DFT results

Calculations on the reaction C7H15F3NSi* → CH2* + C6H13F3NSi* at a full inhibitor layer of (dimethylamino)dimethyl(3,3,3-trifluoropropyl)silane (bound by SiMe2(C2H4CF3)(NMe2) → SiC7H15NF3* + ½ H2; 1.9 per nm²) on clean Ru(0001) (1.57 nm² cell) with transition-state theory on optB88-vdW//r2SCAN+rVV10 (remark: r2SCAN+rVV10 missed its lab check on layers' densities and losses; with estimated vibrations) yield an Arrhenius Ea of the forward reaction at 250 °C of 0.22 eV, a base-10 logarithm of the forward rate constant in s⁻¹ at 250 °C of 10.6 and a log₁₀ of the forward reaction rate per surface site (s⁻¹) at 250 °C, back reaction ignored of 10.6.
With transition-state theory on optB88-vdW//r2SCAN+rVV10, we obtain for the reaction C3H9Si* → CH3* + C2H6Si* at a full inhibitor layer of (diethylamino)trimethylsilane (bound by SiMe3(NEt2) → C4H10N* + SiC3H9*; 1.3 per nm²) on clean Mo(110) (1.54 nm² cell) (remark: r2SCAN+rVV10 missed its lab check on layers' densities and losses; with estimated vibrations) an Arrhenius Ea of the forward reaction at 250 °C of 0.46 eV, a base-10 logarithm of the forward rate constant in s⁻¹ at 250 °C of 8.6 and a log₁₀ of the forward reaction rate per surface site (s⁻¹) at 250 °C, back reaction ignored of 8.6.
Calculations on the reaction C7H5O2* + H* → PhCOOH at a full inhibitor layer of benzoic acid (bound by PhCOOH + OH* → C7H5O2* + H2O; 5.0 per nm²) on amorphous HfO2 with 6.7 OH per nm² (1.19 nm² cell) with transition-state theory on r2SCAN+rVV10 (remark: this method missed its lab check on layers' densities and losses; one patch of a glass that a learned potential made) yield an Arrhenius Ea of the forward reaction at 250 °C of 0.81 eV, a log10(A/s⁻¹) for the forward reaction at 250 °C of 13.6, a base-10 logarithm of the forward rate constant in s⁻¹ at 250 °C of 5.8, a log10 of the back-reaction rate constant in s⁻¹ at 250 °C of 11.7, an Ea,des of the gaseous product at 250 °C (Arrhenius) of 1.06 eV and a log10 A (s⁻¹) for desorption of the gaseous product at 250 °C of 19.0.
With transition-state theory on rev-vdW-DF2//r2SCAN+rVV10, we obtain for the reaction 2 C2H5S* → C4H10S* + S* at a full inhibitor layer of ethanethiol (bound by EtSH → C2H5S* + ½ H2; 5.0 per nm²) on clean (100)-oriented TiN surface (1.78 nm² cell) (remark: r2SCAN+rVV10 missed its lab check on layers' densities and losses; with estimated vibrations) an Arrhenius Ea of the forward reaction at 250 °C of 1.42 eV, a base-10 logarithm of the forward rate constant in s⁻¹ at 250 °C of -0.5 and a log₁₀ of the forward reaction rate per surface site (s⁻¹) at 250 °C, back reaction ignored of -0.5.